Calculated properties

| crystal | symmetry | method | result |
|---|---|---|---|
| orthorhombic W2MoCoB3 | Cmcm | DFT-r2SCAN | stiffness matrix element C44 210 GPa; stiffness matrix element C55 249 GPa; stiffness matrix element C66 247 GPa |
| monoclinic CaSbF5 | P21/c | DFT-r2SCAN | stiffness matrix element C44 30.8 GPa; stiffness matrix element C55 10.7 GPa; stiffness matrix element C66 55.6 GPa; stiffness matrix element C15 -14.2 GPa; stiffness matrix element C25 -3.8 GPa; stiffness matrix element C35 -17.4 GPa |